At the r2SCAN+rVV10 level, FeNbTe3 in P21/m shows a Fe-projected mean phonon frequency of 190 cm^-1, a Nb-projected mean phonon frequency of 163 cm^-1 and a Te-projected mean phonon frequency of 114 cm^-1.
According to r2SCAN, Eu2Cu6P5 in I4/mmm has a Eu-projected mean phonon frequency of 105 cm^-1, a Cu-projected mean phonon frequency of 120 cm^-1 and a P-projected mean phonon frequency of 267 cm^-1.
At the r2SCAN+rVV10 level, Ba2MgBi2 in Cmc21 shows a Ba-projected mean phonon frequency of 78 cm^-1, a Mg-projected mean phonon frequency of 189 cm^-1 and a Bi-projected mean phonon frequency of 69 cm^-1.
At the r2SCAN level, DyP5 in P21/m shows a Dy-projected mean phonon frequency of 105 cm^-1 and a P-projected mean phonon frequency of 304 cm^-1.
According to r2SCAN+rVV10, C12H16AgBF4N4O2 in P-4 has a F-projected mean phonon frequency of 333 cm^-1.
According to r2SCAN, Rb2SnO2 in P212121 has a Rb-projected mean phonon frequency of 79 cm^-1, a Sn-projected mean phonon frequency of 144 cm^-1 and an O-projected mean phonon frequency of 334 cm^-1.
According to r2SCAN+rVV10, NpI3 in Cmcm has a Np-projected mean phonon frequency of 76 cm^-1 and an I-projected mean phonon frequency of 85 cm^-1.
At the r2SCAN+rVV10 level, ZnSnAs2 in P-4m2 shows a Zn-projected mean phonon frequency of 150 cm^-1, a Sn-projected mean phonon frequency of 136 cm^-1 and an As-projected mean phonon frequency of 174 cm^-1.
At the r2SCAN level, cubic Sm2O3 shows a Sm-projected mean phonon frequency of 147 cm^-1 and an O-projected mean phonon frequency of 387 cm^-1.
According to r2SCAN, ScSnNbO6 in P42nm has a Sc-projected mean phonon frequency of 270 cm^-1, a Sn-projected mean phonon frequency of 205 cm^-1, a Nb-projected mean phonon frequency of 237 cm^-1 and an O-projected mean phonon frequency of 440 cm^-1.
According to r2SCAN, SnP2O7 in P21/c has a Sn-projected mean phonon frequency of 213 cm^-1, a P-projected mean phonon frequency of 658 cm^-1 and an O-projected mean phonon frequency of 532 cm^-1.
According to r2SCAN+U, BaLa4Cu4FeO13 in P4/m has a ⟨ω_ph⟩ of 277 cm^-1, a Debye temperature from the mean phonon frequency of 531 K, a largest gap in the phonon spectrum of 60 cm^-1, a phonon zero-point energy E_ZP of 51.5 meV/atom and a constant-volume specific heat (Cv, 298 K) of 0.399 J g⁻¹ K⁻¹.
At the r2SCAN level, LiErSe2 in R-3m shows a Li-projected mean phonon frequency of 183 cm^-1, an Er-projected mean phonon frequency of 102 cm^-1 and a Se-projected mean phonon frequency of 138 cm^-1.
At the r2SCAN level, Sr2ZnIrO6 in I4/m shows a Sr-projected mean phonon frequency of 125 cm^-1, a Zn-projected mean phonon frequency of 178 cm^-1, an Ir-projected mean phonon frequency of 202 cm^-1 and an O-projected mean phonon frequency of 394 cm^-1.
According to r2SCAN+U, BiMn(BO3)2 in P-1 has a Bi-projected mean phonon frequency of 92 cm^-1, a Mn-projected mean phonon frequency of 276 cm^-1, a B-projected mean phonon frequency of 880 cm^-1 and an O-projected mean phonon frequency of 476 cm^-1.
According to r2SCAN, Al4B6O15 in R3 has an Al-projected mean phonon frequency of 438 cm^-1, a B-projected mean phonon frequency of 911 cm^-1 and an O-projected mean phonon frequency of 578 cm^-1.